* InGaZnO4 [P2/m], vacancy of O next to a vacancy of Zn, Ga and Zn ordered in rows, charge +1, spin 1/2, on the O site with 2 Ga and 2 Zn at a mean 1.99 Å, about C1 symmetry, nucleus: In with 6 O at 2.13 to 2.21 Å, 2.21 Å from the atom with the most spin: HSE06 hybrid DFT (remark: the isotropic part lacks core polarization) isotropic ¹¹⁵In hyperfine coupling a -125 MHz, axial ¹¹⁵In hyperfine coupling b (A∥ = a + 2b) -1.30 MHz
* pre-reaction complex of the gas-phase insertion ZnCl2 + SiCl2 → Zn(SiCl3)Cl, singlet: r²SCAN-D4//ωB97X-D3(BJ) (remark: not checked against measurements) enthalpy at 298 K relative to the separated reactants -82.3 kJ/mol
* MoBr3 adsorbed on Si-terminated tetragonal MoSi2(112): rev-vdW-DF2 zero-point energy change on adsorption 0.03 eV, net Bader charge on the adsorbate -1.15 e, work function change on adsorption (one adsorbate per 1.24 nm²) 0.59 eV, highest harmonic wavenumber of the adsorbate 252 cm-1
* Pd at the Σ9 (221)[1-10] symmetric tilt grain boundary in fcc Cu, substituting on the most compressed Cu site, one solute atom per 0.77 nm²: r2SCAN meta-GGA (remark: this method missed its lab check) segregation energy from a substitutional site in bulk Cu (negative if bound) 0.03 eV